Ag8S [No. 71], input symmetry Immm by rSCAN → near-Fermi-level density of states (DOS, window half-width ≈ 0.2 eV) 0.157 states/eV per atom
LiLaBi2 [No. 129], +1.5% [110] uniaxial strain, lateral dimensions fixed by DFT (PBE) (remark: doubtful) → near-Fermi-level density of states (DOS, window half-width ≈ 0.2 eV) 0.337 states/eV per atom
WMo2 [No. 164], -1.5% [0001] uniaxial strain by LDA (VWN) → near-Fermi-level density of states (DOS, window half-width ≈ 0.2 eV) 0.557 states/eV per atom, Fermi velocity averaged over the Fermi surface 7.704 10⁵ m/s
NbC [No. 194] by BLYP → near-Fermi-level density of states (DOS, window half-width ≈ 0.2 eV) 0.485 states/eV per atom, Fermi velocity averaged over the Fermi surface 5.556 10⁵ m/s
La2NiS4 [I4/mmm], -3% uniaxial strain along [001] by DFT (PBE) → near-Fermi-level density of states (DOS, window half-width ≈ 0.2 eV) 0.684 states/eV per atom, spin polarisation near the Fermi level -54.18 %, max. atomic spin moment m_s 0.724 Bohr magnetons, strain energy per atom 5.495 meV per atom, uniaxial stress (tension positive) -2.626 GPa
ZrCoP [No. 189] by PW91 → near-Fermi-level density of states (DOS, window half-width ≈ 0.2 eV) 0.637 states/eV per atom
Fe2RhPt3Ni2 [No. 65] by WC → near-Fermi-level density of states (DOS, window half-width ≈ 0.2 eV) 0.815 states/eV per atom, spin polarisation near the Fermi level -26.63 %, max. atomic spin moment m_s 3.076 Bohr magnetons
Hf2ZrSe3Te3 [No. 156], ε_biax = +1% in the (0001) plane by DFT (PBEsol) → near-Fermi-level density of states (DOS, window half-width ≈ 0.2 eV) 0.221 states/eV per atom